Calculated properties

When CuAlTe2 (space group I-42d) is calculated with r2SCAN+rVV10 shifted to the HSE06 gap, the calculated onset energy in excess of the band gap Eg is 0.10 eV, the direct-transition absorption onset at α = 10 × 10⁴ cm⁻¹ is 2.95 eV, the absorption coefficient at 589 nm from direct transitions is 0.00 per μm and the maximum theoretical PV efficiency for a 0.5-micrometer-thick absorber (direct absorption only) is 14.6 %.
We ran r2SCAN on SrAgAl2Si (space group Imm2) and found that its interband imaginary permittivity ε″ at 3 eV is 19 and its interband imaginary permittivity ε″ at 5 eV is 5.4.
When Fe₃Sb(PO₄)₄ (space group Pm) is calculated with r2SCAN+U, the elastic constant C11 is 103 GPa, the elastic constant C12 is 15.2 GPa, the elastic constant C13 is 28.6 GPa, the elastic constant C22 is 99.2 GPa, the elastic constant C23 is 8.1 GPa and the elastic constant C33 is 114 GPa.
We ran r2SCAN on YMg₂Zn (space group F-43m) and found that its Mg–Mg nearest-neighbor distance is 3.04 Å, its nearest-neighbour Y–Mg distance is 3.04 Å and its nearest-neighbour Y–Zn distance is 3.04 Å.
When C17H16O2 (space group P21) is calculated with r2SCAN+rVV10, the mean Bader effective charge QB of C is 0.06 e, the mean Bader effective charge QB of H is 0.08 e and the mean Bader effective charge QB of O is -1.19 e.
When RhSbSe (space group Pca2₁) is calculated with r2SCAN, the energy separation between the two highest valence bands is 0.19 eV.
When VCrIrSi (space group F-43m) is calculated with r2SCAN, the interband imaginary permittivity ε″ at 0.5 eV is 4.0, the interband imaginary permittivity ε″ at 0.75 eV is 4.8, the interband imaginary permittivity ε″ at 1 eV is 10, the interband imaginary permittivity ε″ at 1.25 eV is 32, the interband imaginary permittivity ε″ at 1.5 eV is 38 and the interband imaginary permittivity ε″ at 2 eV is 48.
When FeAgSb₆ (space group C2/m) is calculated with r2SCAN+rVV10, the electron occupation of the 5p subshell per antimony atom is 3.3 and the normalized first moment of the occupied Sb 5p projected density of states about EF is -3.29 eV.